RPBE//r²SCAN+rVV10 gives the reaction O-Ru(C5H5)* + O3 → O-Ru(C5H5O3)* (oxidant's insertion; following O-H* + RuCp2 → O-Ru(C5H5)* + CpH; the grafted Ru is bonded to one O and one OH of the surface) on α-cristobalite SiO2(101) with 4.9 single silanols per nm² (1.63 nm² cell) (remark: not checked against measurements) a reaction energy (from the separated reactants to the product) of -0.24 eV.
RPBE//rev-vdW-DF2 gives the elementary reaction MoF5(ads) + SiCl3(ads) → MoF4(ads) + SiCl3F(ads) on Mo/Si-terminated tetr-MoSi2(110) an activation barrier from the separately adsorbed reactants of 0.67 eV.